According to rev-vdW-DF2 on r²SCAN+rVV10 geometries, one H2 molecule in non-crystalline Ta$_2$O$_5$ (most stable location in one simulation box, center-to-nearest-atom distance in undisturbed glass: 3.15 Å, shortest contact: H···O 2.85 Å) (remark: not checked against measurements; a learned potential made the glass) has a ΔE$_{sol}$ (free gas → dissolved state, negative if exothermic) of -0.18 eV.